crystal	space group	theory	width of hyperbolic range [eV]	mean interband ε2 from 800 to 2500 nm
Zr₂Ni₄Al₃ intermetallic	No. 64	r²SCAN	0.00	44